binary-encounter-Bethe (BEB) theory on G0W0 levels//ωB97X-D3(BJ) predicts that gaseous InCl(OEt) (name: chloro(ethoxo)indium) (remark: not checked against measurements) has an electron-impact total ionization cross section (TICS) at 70 eV of 15.5 Å², an electron-impact total ionization cross section (TICS) at 100 eV of 15.2 Å², an electron-impact total ionization cross section (TICS) at 200 eV of 12.3 Å², an electron-impact total ionization cross section (TICS) at 500 eV of 7.41 Å² and an electron-impact total ionization cross section (TICS) at 1000 eV of 4.55 Å². binary-encounter-Bethe (BEB) theory on G0W0 levels//ωB97X-D3(BJ) gives gaseous BCpCl2 (name: dichloro(cyclopentadienyl)borane) (remark: not checked against measurements) an electron-impact total ionization cross section (TICS) at 70 eV of 20.4 Å², an electron-impact total ionization cross section (TICS) at 100 eV of 19.6 Å², an electron-impact total ionization cross section (TICS) at 200 eV of 15.3 Å², an electron-impact total ionization cross section (TICS) at 500 eV of 8.83 Å² and an electron-impact total ionization cross section (TICS) at 1000 eV of 5.32 Å². binary-encounter-Bethe (BEB) theory on Hartree-Fock orbitals with an ωB97M-V threshold gives gaseous TePhCl (name: chloro(phenyl)tellurium) (remark: not checked against measurements) an electron-impact total ionization cross section (TICS) at 70 eV of 20.4 Å², an electron-impact total ionization cross section (TICS) at 100 eV of 19.4 Å², an electron-impact total ionization cross section (TICS) at 200 eV of 15.0 Å², an electron-impact total ionization cross section (TICS) at 500 eV of 8.59 Å² and an electron-impact total ionization cross section (TICS) at 1000 eV of 5.16 Å². binary-encounter-Bethe (BEB) theory on G0W0 levels//ωB97X-D3(BJ) gives gaseous AlCl(OtBu) (name: (tert-butoxo)chloroaluminium) (remark: not checked against measurements) an electron-impact total ionization cross section (TICS) at 70 eV of 19.7 Å², an electron-impact total ionization cross section (TICS) at 100 eV of 19.0 Å², an electron-impact total ionization cross section (TICS) at 200 eV of 14.9 Å², an electron-impact total ionization cross section (TICS) at 500 eV of 8.64 Å² and an electron-impact total ionization cross section (TICS) at 1000 eV of 5.21 Å². binary-encounter-Bethe (BEB) theory on G0W0 levels//ωB97X-D3(BJ) predicts that gaseous SiH(OEt) (name: ethoxohydridosilicon) (remark: not checked against measurements) has an electron-impact total ionization cross section (TICS) at 70 eV of 11.4 Å², an electron-impact total ionization cross section (TICS) at 100 eV of 11.0 Å², an electron-impact total ionization cross section (TICS) at 200 eV of 8.61 Å², an electron-impact total ionization cross section (TICS) at 500 eV of 5.01 Å² and an electron-impact total ionization cross section (TICS) at 1000 eV of 3.02 Å². binary-encounter-Bethe (BEB) theory on G0W0 levels//ωB97X-D3(BJ) gives gaseous InH2(SiMe3) (name: dihydrido(trimethylsilyl)indium) (remark: not checked against measurements) an electron-impact total ionization cross section (TICS) at 70 eV of 18.8 Å², an electron-impact total ionization cross section (TICS) at 100 eV of 18.0 Å², an electron-impact total ionization cross section (TICS) at 200 eV of 14.0 Å², an electron-impact total ionization cross section (TICS) at 500 eV of 8.19 Å² and an electron-impact total ionization cross section (TICS) at 1000 eV of 4.97 Å². binary-encounter-Bethe (BEB) theory on G0W0 levels//ωB97X-D3(BJ) gives gaseous InHMe2 (name: hydridodimethylindium) (remark: not checked against measurements) an electron-impact total ionization cross section (TICS) at 70 eV of 11.6 Å², an electron-impact total ionization cross section (TICS) at 100 eV of 11.3 Å², an electron-impact total ionization cross section (TICS) at 200 eV of 9.01 Å², an electron-impact total ionization cross section (TICS) at 500 eV of 5.40 Å² and an electron-impact total ionization cross section (TICS) at 1000 eV of 3.31 Å². binary-encounter-Bethe (BEB) theory on G0W0 levels//ωB97X-D3(BJ) predicts that gaseous GaBr2 (name: gallium dibromide) (remark: not checked against measurements) has an electron-impact total ionization cross section (TICS) at 70 eV of 11.6 Å², an electron-impact total ionization cross section (TICS) at 100 eV of 10.9 Å², an electron-impact total ionization cross section (TICS) at 200 eV of 8.39 Å², an electron-impact total ionization cross section (TICS) at 500 eV of 4.96 Å² and an electron-impact total ionization cross section (TICS) at 1000 eV of 3.06 Å². binary-encounter-Bethe (BEB) theory on G0W0 levels//ωB97X-D3(BJ) predicts that gaseous GaMe3(NCMe) (name: (acetonitrile)trimethylgallium) (remark: not checked against measurements) has an electron-impact total ionization cross section (TICS) at 70 eV of 20.4 Å², an electron-impact total ionization cross section (TICS) at 100 eV of 19.8 Å², an electron-impact total ionization cross section (TICS) at 200 eV of 15.8 Å², an electron-impact total ionization cross section (TICS) at 500 eV of 9.48 Å² and an electron-impact total ionization cross section (TICS) at 1000 eV of 5.85 Å². binary-encounter-Bethe (BEB) theory on G0W0 levels//ωB97X-D3(BJ) gives gaseous SiMeI2 (name: diiodo(methyl)silicon) (remark: not checked against measurements) an electron-impact total ionization cross section (TICS) at 70 eV of 17.6 Å², an electron-impact total ionization cross section (TICS) at 100 eV of 16.1 Å², an electron-impact total ionization cross section (TICS) at 200 eV of 11.7 Å², an electron-impact total ionization cross section (TICS) at 500 eV of 6.43 Å² and an electron-impact total ionization cross section (TICS) at 1000 eV of 3.79 Å². binary-encounter-Bethe (BEB) theory on G0W0 levels//ωB97X-D3(BJ) predicts that gaseous InCl(NMe3) (name: chloro(trimethylamine)indium) (remark: not checked against measurements) has an electron-impact total ionization cross section (TICS) at 70 eV of 19.9 Å², an electron-impact total ionization cross section (TICS) at 100 eV of 19.3 Å², an electron-impact total ionization cross section (TICS) at 200 eV of 15.3 Å², an electron-impact total ionization cross section (TICS) at 500 eV of 9.05 Å² and an electron-impact total ionization cross section (TICS) at 1000 eV of 5.52 Å². binary-encounter-Bethe (BEB) theory on G0W0 levels//ωB97X-D3(BJ) gives gaseous AsHF (name: fluorohydridoarsenic) (remark: not checked against measurements) an electron-impact total ionization cross section (TICS) at 70 eV of 5.19 Å², an electron-impact total ionization cross section (TICS) at 100 eV of 5.10 Å², an electron-impact total ionization cross section (TICS) at 200 eV of 4.13 Å², an electron-impact total ionization cross section (TICS) at 500 eV of 2.48 Å² and an electron-impact total ionization cross section (TICS) at 1000 eV of 1.52 Å². binary-encounter-Bethe (BEB) theory on G0W0 levels//ωB97X-D3(BJ) gives gaseous InMe2(NHMe) (name: dimethyl(methylamido)indium) (remark: not checked against measurements) an electron-impact total ionization cross section (TICS) at 70 eV of 17.3 Å², an electron-impact total ionization cross section (TICS) at 100 eV of 16.8 Å², an electron-impact total ionization cross section (TICS) at 200 eV of 13.5 Å², an electron-impact total ionization cross section (TICS) at 500 eV of 8.02 Å² and an electron-impact total ionization cross section (TICS) at 1000 eV of 4.91 Å². binary-encounter-Bethe (BEB) theory on G0W0 levels//ωB97X-D3(BJ) gives gaseous Si2H4 (name: disilene) (remark: not checked against measurements) an electron-impact total ionization cross section (TICS) at 70 eV of 9.38 Å², an electron-impact total ionization cross section (TICS) at 100 eV of 8.46 Å², an electron-impact total ionization cross section (TICS) at 200 eV of 6.03 Å², an electron-impact total ionization cross section (TICS) at 500 eV of 3.26 Å² and an electron-impact total ionization cross section (TICS) at 1000 eV of 1.91 Å². binary-encounter-Bethe (BEB) theory on G0W0 levels//ωB97X-D3(BJ) gives gaseous ZrF2Cl (name: chlorodifluorozirconium) (remark: not checked against measurements) an electron-impact total ionization cross section (TICS) at 70 eV of 9.84 Å², an electron-impact total ionization cross section (TICS) at 100 eV of 9.88 Å², an electron-impact total ionization cross section (TICS) at 200 eV of 8.26 Å², an electron-impact total ionization cross section (TICS) at 500 eV of 5.09 Å² and an electron-impact total ionization cross section (TICS) at 1000 eV of 3.15 Å².